Calculated properties

Crystal	Space group	Case	Method	Remark	Result
OH-terminated m-HfO2(-111) (terminal OH: 2.3 nm⁻², bridging OH: 2.3 nm⁻²)	-	Al atom (in C3H8AlO2; bonded to 2 O, and to 2 O of the surface) of the adsorbed product of the step O-AlMe(OiPr)* + H2O → O-Al(OH)(OiPr)* + CH4 (earlier: AlMe2(OiPr) monomer binds at O-H and loses Me as CH4), coverage 0.76 per nm²	r2SCAN ΔSCF on r2SCAN+rVV10 geometries	its lab check passed, but had no case like this; its calibration, in a metal, may not carry over; the product may have lower forms	Al 2p3/2 BE (vs. E_vac of the adsorbate-free surface, one-point calibration to experiment) 78.97 eV
bare Ta(110) surface	-	ordered monolayer of the phosphonic acid C12H24F3O3P (R-PO(OH)2 → RPO3H* + ½ H2, R = 12,12,12-trifluorododecyl), 4.35 molecules per nm², 1 per cell	rev-vdW-DF2	not checked against measurements	monolayer formation energy per molecule from the uncoated substrate and the vapor (negative values favorable) -4.00 eV; reaction energy per unit area relative to the uncoated surface and gas-phase molecules (negative = favorable) -17.4 eV/nm²; substrate work function before coating 4.98 eV
Ge(100)-(2×1):H with one H per dimer atom	-	etch step (*Ge)2GeBr2 → the surface without it + GeBr2(g) (GeBr2 leaving; once the site has reacted with 1 HBr), 1.28 nm² cell	r2SCAN+rVV10	-	ΔZPE of reaction to the separated products -0.06 eV
monoclinic ZrO2	P21/c	Sr replacing Zr, charge -1, spin 1/2, about C1 symmetry, nucleus: Zr with 7 O at 2.05 to 2.25 Å, 3.14 Å from the atom with the most spin	r2SCAN on HSE06 geometries	this charge is never the stable one; the isotropic part lacks core polarization; in a test radical the isotropic part was over 25% off the all-electron value	Zr-91 spin-dipolar hyperfine constant A_dip (A∥ = A_iso + 2A_dip) 0.19 MHz
bare WC(0001), ending in W	-	ordered monolayer of the thiol C6H6S (R-SH → RS* + ½ H2, R = phenyl), 4.55 molecules per nm², 2 per cell	optB88-vdW on rev-vdW-DF2 geometries	not checked against measurements	monolayer formation energy per molecule from the uncoated substrate and the vapor (negative values favorable) -2.77 eV
splitting of surface-bound SiH2I2 into adsorbed SiHI2 and one hydrogen adatom on the silicon-terminated (10-12) face of NbSi2 precovered with 16.3 fluorine atoms per square nanometer	-	1.53 nm² cell	r2SCAN+rVV10//rev-vdW-DF2	the same calculation in rev-vdW-DF2 missed its lab check on clean surfaces' barriers; the layer has a lower arrangement that the search missed; the surface itself rearranges; the layer rearranges into a higher form than its reference, and a lower one may exist; may include a further rebuilding of the surface; only an estimate, as no saddle converged	E_a,app (from the gas-phase reactant) 1.80 eV
amorphous indium gallium zinc oxide with an atomic ratio of In:Ga:Zn = 3:2:1	-	O atom (bonded to 2 In and 1 Ga; 2.87 Å from the defect) at an O vacancy holding two H (charge +2; as one H on metal and a hydroxyl; the missing O was bonded to 2 In, 1 Ga and 1 Zn; nearest metals Zn at 1.8 Å, Ga at 1.9 Å, In at 2.8 Å, In at 2.8 Å and In at 3.2 Å)	HSE06 on r2SCAN geometries	such values missed their lab check; a learned potential made the glass	C_Q (e²qQ/h) of ¹⁷O 3.50 MHz
MgO	-	Li replacing Mg neighboring Ti replacing Mg, charge 0, spin 1/2, about Cs symmetry, nucleus: Ti with 6 O at 1.97 to 2.13 Å, part of the defect and with the most spin	DD-PBE0 on HSE06 geometries	transition-metal guests' couplings missed their lab check; the orbital term is left out, and may be large	A_dip(⁴⁷Ti) (A∥ = A_iso + 2A_dip) 18.0 MHz
amorphous indium gallium zinc oxide with an atomic ratio of In:Ga:Zn = 5:1:6	-	O atom (bonded to 2 In and 2 Zn at 2.01 to 2.16 Å), defect-free, quenched sample 7	HSE06 on r2SCAN geometries	such values missed their lab check; a learned potential made the glass	C_Q (e²qQ/h) of ¹⁷O -2.16 MHz
clean Cu(111) surface	-	Al atom (in C2H6Al; bonded to 2 C, and to 3 Cu of the surface) of the adsorbed product of the step AlHMe2 → AlMe2* + H*, coverage 1.14 per nm²	RPBE ΔSCF on r2SCAN+rVV10 geometries	its lab check passed, but had no case like this; its calibration, in a metal, may not carry over; the product may have lower forms	BE(Al 2p3/2) relative to the Fermi edge with single-line experimental calibration 72.52 eV
Si2Cl6 adsorbed on hydroxylated β-Ga2O3(010), with 5.8 terminal OH and 5.8 bridging OH per nm²	-	coverage 0.73 per nm², intact	rev-vdW-DF2//r2SCAN+rVV10	not checked against measurements; partly dissociated, with a bond stretched by over 18%; at best metastable, as a reacted form is lower in r2SCAN+rVV10; a bond of the surface opens	electronic adsorption energy ΔE_ads, exothermic negative -0.99 eV
bare AlSb(110)	-	reaction GaCH3(g) → GaCH3* (adsorption of a growth species), 1.61 nm² cell	r2SCAN+rVV10	not checked against measurements	E_ads (negative for exothermic adsorption) -1.85 eV